GaB2As2Sb in Imm2, no. 44, +1% (100) biaxial strain, out-of-plane dimension fixed by HSE06 hybrid DFT -> electronic density of states near the Fermi level (within about 0.2 eV) 0.039 states/eV per atom
Hf2NbSe3Te3 in P3m1, no. 156, +1% isotropic strain within the (0001) plane by DFT-LDA -> electronic density of states near the Fermi level (within about 0.2 eV) 0.463 states/eV per atom
Sc2ZrTaN4 in P2/m, no. 10, +2.25% [001] uniaxial strain by r2SCAN meta-GGA -> electronic density of states near the Fermi level (within about 0.2 eV) 0.267 states/eV per atom, strain-induced change in total energy 6.699 meV atom⁻¹, uniaxial stress (tension positive) 8.637 GPa
K4Au4SnPb in C2, no. 5 by MS-PBEl -> electronic density of states near the Fermi level (within about 0.2 eV) 0.284 states/eV per atom
HfW2TaC4 in C2/m by GGA-PBEsol -> electronic density of states near the Fermi level (within about 0.2 eV) 0.258 states/eV per atom
Nb2VSiGe5 in C2, no. 5 by MVS -> electronic density of states near the Fermi level (within about 0.2 eV) 0.410 states/eV per atom
rock salt NbC, +1.6% (110) biaxial strain, out-of-plane dimension fixed by HSE06 hybrid DFT -> electronic density of states near the Fermi level (within about 0.2 eV) 0.303 states/eV per atom, mean carrier speed at the Fermi energy 9.874 10⁵ m/s
Sc3Mn2IrSnGe2 in Amm2, no. 38, +3% [010] uniaxial strain by GGA-PBEsol -> electronic density of states near the Fermi level (within about 0.2 eV) 0.722 states/eV per atom, spin polarization near E_F -26.83 %, largest single-site spin moment (m_max) 2.760 μ_B, strain-induced change in total energy 4.992 meV atom⁻¹, uniaxial stress (tension positive) 3.090 GPa
TaPt2S4Te2 in C2/m, no. 12, +4.5% (001) biaxial strain, out-of-plane dimension fixed by r2SCAN meta-GGA -> electronic density of states near the Fermi level (within about 0.2 eV) 0.499 states/eV per atom, strain-induced change in total energy 41.28 meV atom⁻¹, half-trace of the in-plane stress tensor (compression negative) 5.828 GPa
TiMoCN in R3m, no. 160, with the lattice vectors of TiZrCN by DFT-LDA -> electronic density of states near the Fermi level (within about 0.2 eV) 0.429 states/eV per atom, mean carrier speed at the Fermi energy 4.630 10⁵ m/s
Rh2Mg3 in P-3m1, on the lattice of Rh2In3 by r2SCAN meta-GGA -> electronic density of states near the Fermi level (within about 0.2 eV) 0.413 states/eV per atom
Mg4PdCu3 in P4/mmm by r2SCAN meta-GGA -> electronic density of states near the Fermi level (within about 0.2 eV) 0.299 states/eV per atom, polycrystalline shear modulus in the Voigt-Reuss-Hill approximation 45.38 GPa, Young's modulus E in the Hill approximation 115.1 GPa, second-order elastic constant C11 160.1 GPa, second-order elastic constant C12 21.85 GPa, second-order elastic constant C13 66.46 GPa
Pd5ZnBi in P4/mmm, no. 123, +3% isotropic strain within the (001) plane by MS0 (remark: doubtful) -> electronic density of states near the Fermi level (within about 0.2 eV) 0.683 states/eV per atom
Ru4Mo3 in I4/mmm, no. 139 by LDA (VWN) -> electronic density of states near the Fermi level (within about 0.2 eV) 1.308 states/eV per atom
ordered AgGe0.5Si0.5Te2 in Fmm2, no. 42 by PBEsol+D3(BJ) -> electronic density of states near the Fermi level (within about 0.2 eV) 0.058 states/eV per atom
VCr5 in Cmmm, no. 65 by rev-vdW-DF2 -> electronic density of states near the Fermi level (within about 0.2 eV) 0.595 states/eV per atom